DFT results

hybrid DFT (HSE06) predicts that a P-on-In antisite defect (P_In) in CuAu-ordered In0.5Ga0.5P (P-4m2, tetragonal) has a zero-phonon line (ZPL) for hole capture at q = +1 of 1.06 eV, a lattice reorganization energy λ (h⁺ capture, initial q = +1) of 0.32 eV, an average phonon energy ⟨ħω⟩ for hole trapping at a defect of charge +1 of 32 meV, a lower bound on the Huang–Rhys factor S for hole capture in charge state +1 of 9.8, a classical NMP hole-capture barrier (initial charge state +1) of 0.43 eV and a peak emission energy Eem for hole capture at charge +1 (if radiative) of 0.74 eV.

r2SCAN+rVV10 with HSE06 band edges gives Li substituting for Cd (Li_Cd) in Mg2CdSe3 (Cc, monoclinic) (remark: further charges may be stable) an E_ZPL (electron capture, initial charge 0) of 2.09 eV, a relaxation energy E_rel (electron capture, initial charge 0) of 0.71 eV, a mean energy of the phonons coupled to electron capture by a center of charge 0 of 26 meV, a lower-bound Huang-Rhys factor for capture of an electron by the defect with charge 0 of 26.8, a classical CC-diagram barrier to nonradiative electron trapping by a defect of charge 0 of 0.68 eV and a peak photon energy emitted if electron capture by the 0 charge state is radiative of 1.38 eV.